{"compound": "alpha-alumina", "space_group": "R-3c", "system": "O monovacancy neighboring substitutional N on the O site, spin-polarized, total moment 1 μB at charge state 0 and 0 μB at charge state -1", "method": "r2SCAN + one-dimensional multiphonon theory with HSE06 coupling", "remark": "other routes probably dominate; such values missed their lab check badly, and real capture can be far faster", "direct multiphonon capture cross-section at 300 K (hole capture at charge -1) [cm²]": 5.2e-23}
{"compound": "4H-silicon carbide", "system": "C monovacancy neighboring substitutional N on the C site, on a hexagonal C lattice site and a quasi-cubic C lattice site, respectively, total spin moment 1 μB in the 0 charge state and 0 μB in the -1 charge state", "method": "r2SCAN + one-dimensional multiphonon theory with HSE06 coupling", "remark": "from an extrapolated curve; other routes probably dominate; such values missed their lab check badly, and real capture can be far faster", "direct multiphonon capture cross-section at 300 K (hole capture at charge -1) [cm²]": 5.5e-20}